ZnCdSe (Zn fraction 0.375)/MgSeTe (Te fraction 0.0625) on a (001) InP substrate by HSE06 + spin-orbit coupling => ΔEc (second layer relative to the first layer) 1.032 eV, ΔEv (first layer relative to the second layer) 0.533 eV, calculated bandgap of the first layer 1.618 eV, calculated bandgap of the second layer 3.183 eV
In0.6875Al0.3125As0.625P0.375/InGaP (In fraction 0.75) on a (001) InP substrate by HSE06 + spin-orbit coupling => ΔEc (second layer relative to the first layer) -0.084 eV, ΔEv (first layer relative to the second layer) 0.064 eV, calculated bandgap of the first layer 1.358 eV, calculated bandgap of the second layer 1.337 eV
SiSn (Sn fraction 0.0625)/SiGe (Ge fraction 0.15625) on a (001) Si0.75Ge0.25 substrate by HSE06 + spin-orbit coupling => ΔEc (second layer relative to the first layer) -0.011 eV, ΔEv (first layer relative to the second layer) 0.053 eV, calculated bandgap of the first layer 0.967 eV, calculated bandgap of the second layer 1.009 eV
SrTiO3/LaAl0.5Sc0.5O3 on LaAl0.5Sc0.5O3(001) by a dielectric-dependent hybrid + spin-orbit coupling (remark: this method failed a lab check: barrier for electrons) => ΔEc (second layer relative to the first layer) 2.599 eV
AlSb/In0.125Al0.6875Ga0.1875Sb on a (001) GaSb substrate by HSE06 + spin-orbit coupling => ΔEc (second layer relative to the first layer) -0.005 eV, ΔEv (first layer relative to the second layer) -0.186 eV, calculated bandgap of the first layer 1.456 eV, calculated bandgap of the second layer 1.266 eV
AlGaP (Al fraction 0.125)/InGaP (In fraction 0.0625) on a (001) GaP substrate by HSE06 + spin-orbit coupling => ΔEc (second layer relative to the first layer) 0.041 eV, ΔEv (first layer relative to the second layer) -0.111 eV, calculated bandgap of the first layer 2.230 eV, calculated bandgap of the second layer 2.161 eV
GaAsP (P fraction 0.625)/AlGaAs (Al fraction 0.1875) on a (001) GaAs0.375P0.625 substrate by HSE06 + spin-orbit coupling => ΔEc (second layer relative to the first layer) -0.083 eV, ΔEv (first layer relative to the second layer) -0.293 eV, calculated bandgap of the first layer 2.037 eV, calculated bandgap of the second layer 1.661 eV
InAsP (P fraction 0.6875)/InGaP (In fraction 0.875) on a (110) InP substrate by HSE06 + spin-orbit coupling => ΔEc (second layer relative to the first layer) 0.065 eV, ΔEv (first layer relative to the second layer) 0.205 eV, calculated bandgap of the first layer 1.043 eV, calculated bandgap of the second layer 1.314 eV
LaScO3/PbHfO3 on a (001) PbHfO3 substrate by a dielectric-dependent hybrid + spin-orbit coupling (remark: this method failed a lab check: barrier for electrons) => ΔEc (second layer relative to the first layer) -1.793 eV
ZnSeTe (Te fraction 0.125)/Zn0.6875Mg0.3125S0.4375Se0.5625 on a (001) GaAs substrate by HSE06 + spin-orbit coupling => ΔEc (second layer relative to the first layer) 0.104 eV, ΔEv (first layer relative to the second layer) 0.718 eV, calculated bandgap of the first layer 2.072 eV, calculated bandgap of the second layer 2.893 eV
CdMgS (Cd fraction 0.6875)/Zn0.1875Cd0.8125S0.625Te0.375 on a (001) InP substrate by HSE06 + spin-orbit coupling => ΔEc (second layer relative to the first layer) -0.161 eV, ΔEv (first layer relative to the second layer) -1.232 eV, calculated bandgap of the first layer 2.632 eV, calculated bandgap of the second layer 1.239 eV
BaZr0.75Sn0.25O3/LaInO3 on a (001) BaZr0.75Sn0.25O3 substrate by a dielectric-dependent hybrid + spin-orbit coupling (remark: this method failed a lab check: barrier for electrons) => ΔEc (second layer relative to the first layer) -0.394 eV
CdS/GaAs0.625Sb0.375 on GaAs0.625Sb0.375(110) by HSE06 + spin-orbit coupling (remark: this method failed a lab check: barrier for electrons) => ΔEc (second layer relative to the first layer) 0.386 eV
β-Al0.75In0.5Ga0.75O3/β-AlIn0.5Ga0.5O3 on a (−201) β-Ga2O3 substrate by a dielectric-dependent hybrid + spin-orbit coupling => ΔEc (second layer relative to the first layer) 0.092 eV, calculated bandgap of the first layer 4.969 eV, calculated bandgap of the second layer 5.128 eV
InP/InAsP (P fraction 0.3125) on a (001) InAs0.6875P0.3125 substrate by HSE06 + spin-orbit coupling => ΔEc (second layer relative to the first layer) -0.323 eV, ΔEv (first layer relative to the second layer) -0.199 eV, calculated bandgap of the first layer 1.127 eV, calculated bandgap of the second layer 0.605 eV
β-Al0.25In0.5Ga1.25O3/β-Al0.25In0.25Ga1.5O3 on a (010) β-In0.5Ga1.5O3 substrate by a dielectric-dependent hybrid + spin-orbit coupling => ΔEc (second layer relative to the first layer) 0.164 eV, calculated bandgap of the first layer 4.519 eV, calculated bandgap of the second layer 4.742 eV